crystal  symmetry  theory  result
orthorhombic Zr3NiPt2ZnAl2  Amm2  r2SCAN  interband ε2 (0.5 eV) 30; interband ε2 (0.75 eV) 30; interband ε2 (1 eV) 29; interband ε2 (1.25 eV) 29; interband ε2 (1.5 eV) 31; interband ε2 (2 eV) 27
V7Si  I4/mmm  r2SCAN  nearest neighbours (V–V) 2.54 Å; nearest neighbours (V–Si) 2.59 Å
triclinic C19H12ClN5O2S  P-1  r2SCAN+rVV10  mean Bader basin volume (C) 9.4 Å³; mean Bader basin volume (H) 6.0 Å³; mean Bader basin volume (O) 13.9 Å³; mean Bader basin volume (N) 15.2 Å³; mean Bader basin volume (S) 23.6 Å³; mean Bader basin volume (Cl) 30.0 Å³
VFe2  I4/mmm  r2SCAN  states at the Fermi level 0.41 per eV per atom
monoclinic CaPO3  P2_1/c  r2SCAN shifted to the HSE06 gap  refractive index at 589 nm (along b) 1.61; refractive index at 589 nm (nearly perpendicular to the ab plane) 1.63; refractive index at 589 nm (at 10° from a) 1.66
tetragonal SrCr2PaO8  I-4m2  r2SCAN+U  nearest neighbours (Cr–O) 1.69 Å; nearest neighbours (Pa–O) 2.24 Å; nearest neighbours (Sr–O) 2.41 Å
orthorhombic SrRh2Al5  Immm  r2SCAN  nearest neighbours (Rh–Al) 2.36 Å; nearest neighbours (Sr–Rh) 3.36 Å
Ca3Mg2Ag7  R-3m  r2SCAN  states at the Fermi level 0.50 per eV per atom
cubic MnCo4In  F-43m  r2SCAN  colour CIELAB (L*) 81; colour CIELAB (a*) 3; colour CIELAB (b*) 3; colour CIELAB (C*) 4
orthorhombic LaMgZn  Pmma  r2SCAN  states at the Fermi level per eV per atom of its element (La 5d) 1.26; states at the Fermi level per eV per atom of its element (La 4f) 0.13; states at the Fermi level per eV per atom of its element (Zn 3d) 0.012
Tl2AcSbTe4  P2/m  r2SCAN+rVV10 shifted to the HSE06 gap  computed onset above band gap 0.90 eV; onset of direct absorption at 10 per μm 1.78 eV; direct absorption at 589 nm 64 per μm; efficiency of an ideal solar cell 0.5 μm thick by direct absorption 6.0 %
trigonal Ba3SrOs2O9  P-3m1  r2SCAN shifted to the HSE06 gap  refractive index at long wavelengths 2.37; electronic permittivity 5.64; refractive index at 589 nm 2.64; birefringence at long wavelengths 0.004; birefringence at 589 nm 0.011; onset of direct absorption at 1 per μm 2.75 eV
monoclinic Na3Ni2FeO6  C2/m  r2SCAN+U  largest spin moment within a sphere 3.97 μB
rhombohedral K2PbCr2O8  R-3m  r2SCAN  electrons per atom (filled shells, K 3p) 6.0; band centre from the valence band top (filled shells, K 3p) -11.05 eV; electrons per atom (filled shells, Pb 6s) 1.9; band centre from the valence band top (filled shells, Pb 6s) -5.11 eV; electrons per atom (filled shells, Pb 6p) 0.7; band centre from the valence band top (filled shells, Pb 6p) -3.23 eV
rhombohedral La2CoAu  R-3m  r2SCAN  width of hyperbolic range 0.00 eV; mean interband ε2 from 800 to 2500 nm 36
orthorhombic LaRhAu  Pmma  r2SCAN  resistivity times mean free path along worst axis 23.0 ×10⁻¹⁶ Ω m²
tetragonal Y2FeAu  P4/mmm  r2SCAN  states at the Fermi level per eV per atom of its element (Y 4d) 0.61; states at the Fermi level per eV per atom of its element (Fe 3d) 1.26; states at the Fermi level per eV per atom of its element (Au 5d) 0.054
Ba8IrPdPt2  Cmmm  r2SCAN  electrons per atom (filled shells, Pt 5d) 9.5; band centre from the Fermi level (filled shells, Pt 5d) -2.73 eV
orthorhombic Pd3Ge  Cmcm  r2SCAN  elastic constant (C44) 52.1 GPa; elastic constant (C55) 53.8 GPa; elastic constant (C66) 67.2 GPa
rhombohedral NaBi2US6  R3  r2SCAN+rVV10 shifted to the HSE06 gap  computed onset above band gap 0.57 eV; onset of direct absorption at 10 per μm 2.86 eV; direct absorption at 589 nm 0.00 per μm; efficiency of an ideal solar cell 0.5 μm thick by direct absorption 10.2 %
Hg3UF6  P-31m  r2SCAN+rVV10  volume 17 Å³/atom
orthorhombic Rb5TaTl2As4  Pnma  r2SCAN+rVV10  electrons per atom (filled shells, Rb 4p) 6.0; band centre from the valence band top (filled shells, Rb 4p) -11.74 eV; electrons per atom (filled shells, Ta 5d) 3.8; electrons per atom (filled shells, Tl 6s) 1.7; band centre from the valence band top (filled shells, Tl 6s) -5.10 eV; electrons per atom (filled shells, Tl 6p) 1.7
orthorhombic Fr2VI5  Fmm2  r2SCAN+U+rVV10  computed least direct gap 1.10 eV; computed band gap with spin-orbit coupling 0.99 eV
monoclinic KSrCuBr4  P2_1/m  r2SCAN+rVV10  mean Bader basin volume (K) 22.0 Å³; mean Bader basin volume (Sr) 19.4 Å³; mean Bader basin volume (Cu) 14.9 Å³; mean Bader basin volume (Br) 37.8 Å³